Computed values

RPBE//rev-vdW-DF2 gives HfCl3 (hafnium trichloride) in P63/mcm, hexagonal (remark: not checked against measurements; has imaginary modes; open d shells are described poorly without a U) a Gibbs free energy of formation at 200 °C from solid Hf and Cl2 gas at 1 bar (harmonic approximation) of -1.310 eV/atom, a Gibbs free energy of formation at 300 °C from solid Hf and Cl2 gas at 1 bar (harmonic approximation) of -1.253 eV/atom and a Gibbs free energy of formation at 400 °C from solid Hf and Cl2 gas at 1 bar (harmonic approximation) of -1.197 eV/atom. rev-vdW-DF2 predicts that V8O in P42/mnm, tetragonal (remark: not checked against measurements; open d shells are described poorly without a U) has a Gibbs free energy of formation at 200 °C from solid V and O2 gas at 1 bar (harmonic approximation) of -0.440 eV/atom, a Gibbs free energy of formation at 300 °C from solid V and O2 gas at 1 bar (harmonic approximation) of -0.423 eV/atom and a Gibbs free energy of formation at 400 °C from solid V and O2 gas at 1 bar (harmonic approximation) of -0.407 eV/atom. rev-vdW-DF2 predicts that B6C in Cmcm (remark: not checked against measurements) has a Gibbs formation energy at 200 °C, harmonic phonons of -0.042 eV/atom, a Gibbs formation energy at 300 °C, harmonic phonons of -0.042 eV/atom and a Gibbs formation energy at 400 °C, harmonic phonons of -0.043 eV/atom. r²SCAN+rVV10//rev-vdW-DF2 predicts that rhombohedral aluminum carbide (remark: not checked against measurements) has a Gibbs formation energy at 200 °C, harmonic phonons of -0.216 eV/atom, a Gibbs formation energy at 300 °C, harmonic phonons of -0.211 eV/atom and a Gibbs formation energy at 400 °C, harmonic phonons of -0.206 eV/atom.